* AlGaPd4Sc2 (P-3m1): r²SCAN unscreened free-carrier plasma energy ħω_p 5.00 eV, smallest eigenvalue of the unscreened plasma frequency tensor 3.92 eV, lowest bulk plasmon energy 12.40 eV, Q_LSP (−ε′/ε″) at 633 nm 0.19, solar-weighted absorptance of an optically thick sample 40 %, daylight transmittance of a 10 nm film 43 %
* LiPtAl2 (Fm-3m): r²SCAN unscreened free-carrier plasma energy ħω_p 7.14 eV, lowest bulk plasmon energy 2.28 eV, transparency window width above the plasmon energy 0.24 eV, Q_LSP (−ε′/ε″) at 633 nm 3.6, solar-weighted absorptance of an optically thick sample 30 %, daylight transmittance of a 10 nm film 85 %
* PtRhNi (I4mm): r²SCAN unscreened free-carrier plasma energy ħω_p 6.87 eV, smallest eigenvalue of the unscreened plasma frequency tensor 5.78 eV, lowest bulk plasmon energy 23.47 eV, Q_LSP (−ε′/ε″) at 633 nm 0.68, solar-weighted absorptance of an optically thick sample 24 %, daylight transmittance of a 10 nm film 15 %
* Ti3NSe (Cmcm): r²SCAN unscreened free-carrier plasma energy ħω_p 3.30 eV, smallest eigenvalue of the unscreened plasma frequency tensor 2.73 eV, lowest bulk plasmon energy 20.65 eV, Q_LSP (−ε′/ε″) at 633 nm 0.11, solar-weighted absorptance of an optically thick sample 41 %, daylight transmittance of a 10 nm film 24 %
* In3AuPt2Sc3 (P-62m): r²SCAN unscreened free-carrier plasma energy ħω_p 3.72 eV, smallest eigenvalue of the unscreened plasma frequency tensor 2.29 eV, lowest bulk plasmon energy 11.72 eV, Q_LSP (−ε′/ε″) at 633 nm 0.01, solar-weighted absorptance of an optically thick sample 44 %, daylight transmittance of a 10 nm film 21 %
* Zr2Ru5B2Sb (P4/mbm): r²SCAN unscreened free-carrier plasma energy ħω_p 2.64 eV, smallest eigenvalue of the unscreened plasma frequency tensor 1.71 eV, lowest bulk plasmon energy 22.08 eV, solar-weighted absorptance of an optically thick sample 50 %, daylight transmittance of a 10 nm film 17 %, hyperbolic bandwidth 0.00 eV
* BiSnGa4 (F-43m): r²SCAN unscreened free-carrier plasma energy ħω_p 9.78 eV, lowest bulk plasmon energy 13.50 eV, Q_LSP (−ε′/ε″) at 633 nm 2.3, solar-weighted absorptance of an optically thick sample 10 %, daylight transmittance of a 10 nm film 9 %, mean interband ε″ (800–2500 nm) 96
* Y2ScRhGa3Sn2 (Amm2): r²SCAN unscreened free-carrier plasma energy ħω_p 2.97 eV, smallest eigenvalue of the unscreened plasma frequency tensor 2.87 eV, lowest bulk plasmon energy 14.40 eV, solar-weighted absorptance of an optically thick sample 48 %, daylight transmittance of a 10 nm film 18 %, hyperbolic bandwidth 0.00 eV